Simulation summary

Al₃O₃N in the amorphous state, reaction Al-O + NH3 → Al-NH2 + H-O of one molecule with one Al-O bond, at one 1.86 Å bond picked as typical, with the attacked Al bonded to 5 O and 1 N, and the leaving O to 3 Al at angles of 129° and 140° to the bond, with the molecule beside it, before it reacts by r2SCAN+rVV10 (remark: a learned potential made the glass; other bonds change too) → Al–O distance (attacked atom to leaving atom) 1.90 Å, interatomic distance from the attacked Al center to the N of the reacting molecule 1.97 Å, distance d(N–H) between the molecule's N and the H being transferred 1.02 Å, distance between the leaving O and the transferred H 2.68 Å